Calculated properties

When K1 Li1 O2 Zn1 in C2/m is calculated with r²SCAN+rVV10, the lattice thermal conductivity along the a axis at 300 K from the Boltzmann transport equation with r2SCAN is 3.74 W/(m K), the κ_lat,b (300 K, BTE, r2SCAN) is 6.66 W/(m K), the c-axis phonon thermal conductivity κph at T = 300 K (Boltzmann transport equation, r²SCAN meta-GGA) is 3.30 W/(m K), the cutoff MFP giving half of the total lattice thermal conductivity at 300 K by the BTE with the r2SCAN meta-GGA is 16.9 nm, the Tr(κL)/3 of the isotopically pure material at 300 K (BTE, r2SCAN functional) is 4.47 W/(m K) and the τ_4ph⁻¹/τ_tot⁻¹ for heat-carrying modes (r2SCAN-BTE, T = 300 K) is 12.0 %.
We ran r²SCAN+rVV10 on In1 La3 Te6 in Cmc2₁ and found that its lattice thermal conductivity along the a axis at 300 K from the Boltzmann transport equation with r2SCAN is 1.62 W/(m K), its κ_lat,b (300 K, BTE, r2SCAN) is 1.36 W/(m K), its c-axis phonon thermal conductivity κph at T = 300 K (Boltzmann transport equation, r²SCAN meta-GGA) is 1.51 W/(m K), its cutoff MFP giving half of the total lattice thermal conductivity at 300 K by the BTE with the r2SCAN meta-GGA is 64.5 nm, its Tr(κL)/3 of the isotopically pure material at 300 K (BTE, r2SCAN functional) is 1.51 W/(m K) and its τ_4ph⁻¹/τ_tot⁻¹ for heat-carrying modes (r2SCAN-BTE, T = 300 K) is 5.6 %.
We ran r²SCAN+rVV10 on ordered Hg₀.₅Zn₀.₅Te in I4̄2d and found that its lattice thermal conductivity along the a axis at 300 K from the Boltzmann transport equation with r2SCAN is 1.05 W/(m K), its κ_lat,b (300 K, BTE, r2SCAN) is 1.05 W/(m K), its c-axis phonon thermal conductivity κph at T = 300 K (Boltzmann transport equation, r²SCAN meta-GGA) is 1.09 W/(m K), its cutoff MFP giving half of the total lattice thermal conductivity at 300 K by the BTE with the r2SCAN meta-GGA is 38.4 nm, its Tr(κL)/3 of the isotopically pure material at 300 K (BTE, r2SCAN functional) is 1.07 W/(m K) and its τ_4ph⁻¹/τ_tot⁻¹ for heat-carrying modes (r2SCAN-BTE, T = 300 K) is 32.0 %.
We ran r²SCAN+rVV10 on Ga2AlAs3 in I-4m2 and found that its lattice thermal conductivity along the a axis at 300 K from the Boltzmann transport equation with r2SCAN is 39.72 W/(m K), its κ_lat,b (300 K, BTE, r2SCAN) is 39.72 W/(m K), its c-axis phonon thermal conductivity κph at T = 300 K (Boltzmann transport equation, r²SCAN meta-GGA) is 27.89 W/(m K), its cutoff MFP giving half of the total lattice thermal conductivity at 300 K by the BTE with the r2SCAN meta-GGA is 347.8 nm, its Tr(κL)/3 of the isotopically pure material at 300 K (BTE, r2SCAN functional) is 36.35 W/(m K) and its 4-phonon to total scattering rate ratio τ_4ph⁻¹/τ_tot⁻¹ for heat-carrying modes at 300 K (r2SCAN with dispersion correction) is 9.9 %.
We ran DFT (r2SCAN) on ordered CuGa₀.₅Al₀.₅S₂ in I4̄ and found that its lattice thermal conductivity along the a axis at 300 K from the Boltzmann transport equation with r2SCAN is 8.31 W/(m K), its κ_lat,b (300 K, BTE, r2SCAN) is 8.31 W/(m K), its c-axis phonon thermal conductivity κph at T = 300 K (Boltzmann transport equation, r²SCAN meta-GGA) is 7.88 W/(m K), its cutoff MFP giving half of the total lattice thermal conductivity at 300 K by the BTE with the r2SCAN meta-GGA is 285.5 nm, its Tr(κL)/3 of the isotopically pure material at 300 K (BTE, r2SCAN functional) is 8.20 W/(m K) and its τ_4ph⁻¹/τ_tot⁻¹ for heat-carrying modes (r2SCAN-BTE, T = 300 K) is 13.0 %.
When Cu3In2GaSe6 in C2 is calculated with DFT (r2SCAN), the lattice thermal conductivity along the a axis at 300 K from the Boltzmann transport equation with r2SCAN is 5.40 W/(m K), the κ_lat,b (300 K, BTE, r2SCAN) is 5.76 W/(m K), the c-axis phonon thermal conductivity κph at T = 300 K (Boltzmann transport equation, r²SCAN meta-GGA) is 5.63 W/(m K), the cutoff MFP giving half of the total lattice thermal conductivity at 300 K by the BTE with the r2SCAN meta-GGA is 221.2 nm, the Tr(κL)/3 of the isotopically pure material at 300 K (BTE, r2SCAN functional) is 5.62 W/(m K) and the τ_4ph⁻¹/τ_tot⁻¹ for heat-carrying modes (r2SCAN-BTE, T = 300 K) is 16.0 %.
When ordered CdTe₀.₂₅Se₀.₇₅ in P4̄3m is calculated with r²SCAN+rVV10, the lattice thermal conductivity along the a axis at 300 K from the Boltzmann transport equation with r2SCAN is 3.86 W/(m K), the κ_lat,b (300 K, BTE, r2SCAN) is 3.86 W/(m K), the c-axis phonon thermal conductivity κph at T = 300 K (Boltzmann transport equation, r²SCAN meta-GGA) is 3.86 W/(m K), the cutoff MFP giving half of the total lattice thermal conductivity at 300 K by the BTE with the r2SCAN meta-GGA is 80.4 nm, the Tr(κL)/3 of the isotopically pure material at 300 K (BTE, r2SCAN functional) is 3.90 W/(m K) and the τ_4ph⁻¹/τ_tot⁻¹ for heat-carrying modes (r2SCAN-BTE, T = 300 K) is 32.0 %.
When Ba1 O8 Te3 in C2/c is calculated with DFT (r2SCAN), the lattice thermal conductivity along the a axis at 300 K from the Boltzmann transport equation with r2SCAN is 2.75 W/(m K), the κ_lat,b (300 K, BTE, r2SCAN) is 2.11 W/(m K), the c-axis phonon thermal conductivity κph at T = 300 K (Boltzmann transport equation, r²SCAN meta-GGA) is 4.37 W/(m K), the cutoff MFP giving half of the total lattice thermal conductivity at 300 K by the BTE with the r2SCAN meta-GGA is 28.6 nm, the Tr(κL)/3 of the isotopically pure material at 300 K (BTE, r2SCAN functional) is 3.29 W/(m K) and the τ_4ph⁻¹/τ_tot⁻¹ for heat-carrying modes (r2SCAN-BTE, T = 300 K) is 5.9 %.
We ran DFT (r2SCAN) on Hg1 N2 W1 in P6₃/mmc (remark: without scattering by electrons; metallic, and in good metals electrons carry most of the heat; the lattice part leaves out scattering by electrons, so may be too high) and found that its lattice thermal conductivity along the a axis at 300 K from the Boltzmann transport equation with r2SCAN is 75.66 W/(m K), its κ_lat,b (300 K, BTE, r2SCAN) is 75.66 W/(m K), its c-axis phonon thermal conductivity κph at T = 300 K (Boltzmann transport equation, r²SCAN meta-GGA) is 35.42 W/(m K), its Tr(κL)/3 of the isotopically pure material at 300 K (BTE, r2SCAN functional) is 67.90 W/(m K) and its largest principal value of the r2SCAN BTE lattice thermal conductivity tensor at 300 K is 75.66 W/(m K).
When K3BiAs6Se12 in P-3 is calculated with r²SCAN+rVV10, the lattice thermal conductivity along the a axis at 300 K from the Boltzmann transport equation with r2SCAN is 0.60 W/(m K), the κ_lat,b (300 K, BTE, r2SCAN) is 0.60 W/(m K), the c-axis phonon thermal conductivity κph at T = 300 K (Boltzmann transport equation, r²SCAN meta-GGA) is 0.32 W/(m K), the cutoff MFP giving half of the total lattice thermal conductivity at 300 K by the BTE with the r2SCAN meta-GGA is 11.9 nm, the Tr(κL)/3 of the isotopically pure material at 300 K (BTE, r2SCAN functional) is 0.51 W/(m K) and the τ_4ph⁻¹/τ_tot⁻¹ for heat-carrying modes (r2SCAN-BTE, T = 300 K) is 11.7 %.
We ran DFT (r2SCAN) on Bi1 O4 Ta1 in Pnna and found that its lattice thermal conductivity along the a axis at 300 K from the Boltzmann transport equation with r2SCAN is 4.20 W/(m K), its κ_lat,b (300 K, BTE, r2SCAN) is 3.14 W/(m K), its c-axis phonon thermal conductivity κph at T = 300 K (Boltzmann transport equation, r²SCAN meta-GGA) is 3.15 W/(m K), its cutoff MFP giving half of the total lattice thermal conductivity at 300 K by the BTE with the r2SCAN meta-GGA is 8.8 nm, its Tr(κL)/3 of the isotopically pure material at 300 K (BTE, r2SCAN functional) is 3.50 W/(m K) and its τ_4ph⁻¹/τ_tot⁻¹ for heat-carrying modes (r2SCAN-BTE, T = 300 K) is 10.0 %.
We ran r²SCAN+rVV10 on Ag1 Ga1 S3 Zn1 in Cm and found that its lattice thermal conductivity along the a axis at 300 K from the Boltzmann transport equation with r2SCAN is 2.84 W/(m K), its κ_lat,b (300 K, BTE, r2SCAN) is 3.63 W/(m K), its c-axis phonon thermal conductivity κph at T = 300 K (Boltzmann transport equation, r²SCAN meta-GGA) is 2.70 W/(m K), its cutoff MFP giving half of the total lattice thermal conductivity at 300 K by the BTE with the r2SCAN meta-GGA is 58.1 nm, its Tr(κL)/3 of the isotopically pure material at 300 K (BTE, r2SCAN functional) is 3.09 W/(m K) and its τ_4ph⁻¹/τ_tot⁻¹ for heat-carrying modes (r2SCAN-BTE, T = 300 K) is 27.1 %.
We ran DFT (r2SCAN) on Ca2 La2 Mg1 O12 Ti3 in P1 and found that its lattice thermal conductivity along the a axis at 300 K from the Boltzmann transport equation with r2SCAN is 2.60 W/(m K), its κ_lat,b (300 K, BTE, r2SCAN) is 2.42 W/(m K), its c-axis phonon thermal conductivity κph at T = 300 K (Boltzmann transport equation, r²SCAN meta-GGA) is 2.32 W/(m K), its cutoff MFP giving half of the total lattice thermal conductivity at 300 K by the BTE with the r2SCAN meta-GGA is 13.0 nm, its Tr(κL)/3 of the isotopically pure material at 300 K (BTE, r2SCAN functional) is 2.45 W/(m K) and its τ_4ph⁻¹/τ_tot⁻¹ for heat-carrying modes (r2SCAN-BTE, T = 300 K) is 9.6 %.
When ordered Mg₀.₅Zn₀.₅Se in P4̄m2 is calculated with r²SCAN+rVV10, the lattice thermal conductivity along the a axis at 300 K from the Boltzmann transport equation with r2SCAN is 15.90 W/(m K), the κ_lat,b (300 K, BTE, r2SCAN) is 15.90 W/(m K), the c-axis phonon thermal conductivity κph at T = 300 K (Boltzmann transport equation, r²SCAN meta-GGA) is 13.97 W/(m K), the cutoff MFP giving half of the total lattice thermal conductivity at 300 K by the BTE with the r2SCAN meta-GGA is 108.6 nm, the Tr(κL)/3 of the isotopically pure material at 300 K (BTE, r2SCAN functional) is 16.20 W/(m K) and the τ_4ph⁻¹/τ_tot⁻¹ for heat-carrying modes (r2SCAN-BTE, T = 300 K) is 17.6 %.
We ran DFT (r2SCAN) on stillwellite-type LaSiBO₅ in P3₁ and found that its lattice thermal conductivity along the a axis at 300 K from the Boltzmann transport equation with r2SCAN is 3.07 W/(m K), its κ_lat,b (300 K, BTE, r2SCAN) is 3.07 W/(m K), its c-axis phonon thermal conductivity κph at T = 300 K (Boltzmann transport equation, r²SCAN meta-GGA) is 5.30 W/(m K), its cutoff MFP giving half of the total lattice thermal conductivity at 300 K by the BTE with the r2SCAN meta-GGA is 31.6 nm, its Tr(κL)/3 of the isotopically pure material at 300 K (BTE, r2SCAN functional) is 3.84 W/(m K) and its τ_4ph⁻¹/τ_tot⁻¹ for heat-carrying modes (r2SCAN-BTE, T = 300 K) is 6.6 %.
When ordered Mg₀.₂₅Cd₀.₇₅Se in I4̄2m is calculated with r²SCAN+rVV10, the lattice thermal conductivity along the a axis at 300 K from the Boltzmann transport equation with r2SCAN is 4.49 W/(m K), the κ_lat,b (300 K, BTE, r2SCAN) is 4.49 W/(m K), the c-axis phonon thermal conductivity κph at T = 300 K (Boltzmann transport equation, r²SCAN meta-GGA) is 4.28 W/(m K), the cutoff MFP giving half of the total lattice thermal conductivity at 300 K by the BTE with the r2SCAN meta-GGA is 133.6 nm, the Tr(κL)/3 of the isotopically pure material at 300 K (BTE, r2SCAN functional) is 4.48 W/(m K) and the τ_4ph⁻¹/τ_tot⁻¹ for heat-carrying modes (r2SCAN-BTE, T = 300 K) is 24.0 %.
When Al1 B1 Ba1 F2 O3 in P6̄2c is calculated with DFT (r2SCAN), the lattice thermal conductivity along the a axis at 300 K from the Boltzmann transport equation with r2SCAN is 3.16 W/(m K), the κ_lat,b (300 K, BTE, r2SCAN) is 3.16 W/(m K), the c-axis phonon thermal conductivity κph at T = 300 K (Boltzmann transport equation, r²SCAN meta-GGA) is 2.74 W/(m K), the cutoff MFP giving half of the total lattice thermal conductivity at 300 K by the BTE with the r2SCAN meta-GGA is 14.9 nm, the Tr(κL)/3 of the isotopically pure material at 300 K (BTE, r2SCAN functional) is 3.06 W/(m K) and the τ_4ph⁻¹/τ_tot⁻¹ for heat-carrying modes (r2SCAN-BTE, T = 300 K) is 14.1 %.
When Ag1 As1 In2 Te2 in I4̄m2 is calculated with r²SCAN+rVV10, the lattice thermal conductivity along the a axis at 300 K from the Boltzmann transport equation with r2SCAN is 2.30 W/(m K), the κ_lat,b (300 K, BTE, r2SCAN) is 2.30 W/(m K), the c-axis phonon thermal conductivity κph at T = 300 K (Boltzmann transport equation, r²SCAN meta-GGA) is 1.26 W/(m K), the cutoff MFP giving half of the total lattice thermal conductivity at 300 K by the BTE with the r2SCAN meta-GGA is 19.2 nm, the Tr(κL)/3 of the isotopically pure material at 300 K (BTE, r2SCAN functional) is 1.96 W/(m K) and the τ_4ph⁻¹/τ_tot⁻¹ for heat-carrying modes (r2SCAN-BTE, T = 300 K) is 30.2 %.
When Zn4Se3S in R3m is calculated with r²SCAN+rVV10, the lattice thermal conductivity along the a axis at 300 K from the Boltzmann transport equation with r2SCAN is 16.91 W/(m K), the κ_lat,b (300 K, BTE, r2SCAN) is 16.91 W/(m K), the c-axis phonon thermal conductivity κph at T = 300 K (Boltzmann transport equation, r²SCAN meta-GGA) is 15.01 W/(m K), the cutoff MFP giving half of the total lattice thermal conductivity at 300 K by the BTE with the r2SCAN meta-GGA is 238.8 nm, the Tr(κL)/3 of the isotopically pure material at 300 K (BTE, r2SCAN functional) is 16.96 W/(m K) and the τ_4ph⁻¹/τ_tot⁻¹ for heat-carrying modes (r2SCAN-BTE, T = 300 K) is 17.0 %.
When ordered Mg₀.₅Hg₀.₅Se₀.₅S₀.₅ in P3m1 is calculated with r²SCAN+rVV10, the lattice thermal conductivity along the a axis at 300 K from the Boltzmann transport equation with r2SCAN is 2.36 W/(m K), the κ_lat,b (300 K, BTE, r2SCAN) is 2.36 W/(m K), the c-axis phonon thermal conductivity κph at T = 300 K (Boltzmann transport equation, r²SCAN meta-GGA) is 1.32 W/(m K), the cutoff MFP giving half of the total lattice thermal conductivity at 300 K by the BTE with the r2SCAN meta-GGA is 11.0 nm, the Tr(κL)/3 of the isotopically pure material at 300 K (BTE, r2SCAN functional) is 2.04 W/(m K) and the τ_4ph⁻¹/τ_tot⁻¹ for heat-carrying modes (r2SCAN-BTE, T = 300 K) is 34.2 %.
When LaBiO3 in R3c is calculated with r²SCAN+rVV10, the lattice thermal conductivity along the a axis at 300 K from the Boltzmann transport equation with r2SCAN is 2.81 W/(m K), the κ_lat,b (300 K, BTE, r2SCAN) is 2.81 W/(m K), the c-axis phonon thermal conductivity κph at T = 300 K (Boltzmann transport equation, r²SCAN meta-GGA) is 2.60 W/(m K), the cutoff MFP giving half of the total lattice thermal conductivity at 300 K by the BTE with the r2SCAN meta-GGA is 14.6 nm, the Tr(κL)/3 of the isotopically pure material at 300 K (BTE, r2SCAN functional) is 2.74 W/(m K) and the τ_4ph⁻¹/τ_tot⁻¹ for heat-carrying modes (r2SCAN-BTE, T = 300 K) is 8.9 %.
When Ca3UO6 in R-3 is calculated with DFT (r2SCAN), the lattice thermal conductivity along the a axis at 300 K from the Boltzmann transport equation with r2SCAN is 6.32 W/(m K), the κ_lat,b (300 K, BTE, r2SCAN) is 6.32 W/(m K), the c-axis phonon thermal conductivity κph at T = 300 K (Boltzmann transport equation, r²SCAN meta-GGA) is 6.03 W/(m K), the cutoff MFP giving half of the total lattice thermal conductivity at 300 K by the BTE with the r2SCAN meta-GGA is 55.2 nm, the Tr(κL)/3 of the isotopically pure material at 300 K (BTE, r2SCAN functional) is 6.24 W/(m K) and the τ_4ph⁻¹/τ_tot⁻¹ for heat-carrying modes (r2SCAN-BTE, T = 300 K) is 3.1 %.
When Ba2 Li2 S5 Th1 in C2/m is calculated with r²SCAN+rVV10, the lattice thermal conductivity along the a axis at 300 K from the Boltzmann transport equation with r2SCAN is 1.73 W/(m K), the κ_lat,b (300 K, BTE, r2SCAN) is 3.60 W/(m K), the c-axis phonon thermal conductivity κph at T = 300 K (Boltzmann transport equation, r²SCAN meta-GGA) is 1.29 W/(m K), the cutoff MFP giving half of the total lattice thermal conductivity at 300 K by the BTE with the r2SCAN meta-GGA is 27.6 nm, the Tr(κL)/3 of the isotopically pure material at 300 K (BTE, r2SCAN functional) is 2.29 W/(m K) and the τ_4ph⁻¹/τ_tot⁻¹ for heat-carrying modes (r2SCAN-BTE, T = 300 K) is 10.5 %.
When S1 Si1 in Cmc2₁ is calculated with r²SCAN+D4, the lattice thermal conductivity along the a axis at 300 K from the Boltzmann transport equation with r2SCAN is 16.13 W/(m K), the κ_lat,b (300 K, BTE, r2SCAN) is 0.88 W/(m K), the c-axis phonon thermal conductivity κph at T = 300 K (Boltzmann transport equation, r²SCAN meta-GGA) is 14.31 W/(m K), the τ_4ph⁻¹/τ_tot⁻¹ for heat-carrying modes (r2SCAN-BTE, T = 300 K) is 23.7 %, the cutoff MFP giving half of the total lattice thermal conductivity at 300 K by the BTE with the r2SCAN meta-GGA is 17.3 nm and the Tr(κL)/3 of the isotopically pure material at 300 K (BTE, r2SCAN functional) is 10.56 W/(m K).